First-principles data

triclinic C3H3N7O3 [P-1] was studied in r2SCAN+rVV10, where its hole eff. mass (3° from [011]) equals 1.6 m0, its hole eff. mass (14° from [01−1]) equals 18 m0 and its valence-band hole effective mass at an angle of 11° to the reciprocal axis a* equals 31 m0. Within r2SCAN+rVV10, TlSe-type thallium indium telluride is found to have an electron occupation of the 6s subshell per thallium atom of 1.9, an occupied Tl 6s band center relative to the valence band maximum of -4.96 eV, an electron occupation of the 6p subshell per thallium atom of 1.1, an electron occupation of the 5s subshell per indium atom of 1.1, an occupied In 5s band center relative to the valence band maximum of -5.87 eV and an electron occupation of the 5p subshell per indium atom of 1.7. Within r2SCAN+rVV10, triclinic C10H11FeN4O3S [P-1] is found to have an electron occupation of the 3d subshell per iron atom of 6.3, an occupied Fe 3d band center relative to the valence band maximum of -2.07 eV, an electron occupation of the 2p subshell per carbon atom of 2.7, an occupied C 2p band center relative to the valence band maximum of -5.16 eV, an electron occupation of the 2p subshell per oxygen atom of 4.1 and an occupied O 2p band center relative to the valence band maximum of -5.32 eV. Within r2SCAN+rVV10, rhombohedral PrKTe2 [R-3m] is found to have a hole effective mass in the ab plane of 0.41 m0 and an effective mass of holes in the c direction of 1.9 m0. Within DFT-r2SCAN, trigonal PdSrAsO6 [P312] (remark: metallic, and in good metals electrons carry most of the heat) is found to have a Pugh's ratio B/G of 2.40, a longitudinal sound velocity of 5.86 km/s, a S-wave velocity VS of 3.03 km/s, an average elastic wave velocity vm of 3.40 km/s, a T_Debye of 428 K and an amorphous limit of the lattice thermal conductivity of 1.2 W/m-K. Within r2SCAN+U+rVV10 shifted to the HSE06 gap, TlMoCl6 [R-3m] is found to have a long-wavelength limit of the optical refractive index n∞ of 2.42, an electronic dielectric constant of 5.84, a refractive index n (λ = 589 nm) of 2.76, an optical anisotropy Δn in the long-wavelength limit of 0.011, a birefringence at 589 nm of 0.342 and a direct absorption onset at α = 1 μm⁻¹ of 1.17 eV. Within DFT-r2SCAN, tetragonal ZnPd3La2Sb4 [P-4m2] is found to have an ωp of 3.06 eV, a √⟨v_F²⟩ of 5.51 ×10⁵ m/s, an electrical resistivity times electron MFP of 33.0 ×10⁻¹⁶ Ω m², a minimum unscreened plasma frequency of 1.46 eV, a ħω_p (max) of 3.60 eV and a ρλ product along the best axis of 24.9 ×10⁻¹⁶ Ω m². Within DFT-r2SCAN, rhombohedral U4YbN5 [R-3m] is found to have a calculated band gap in the presence of spin-orbit coupling of 0.00 eV.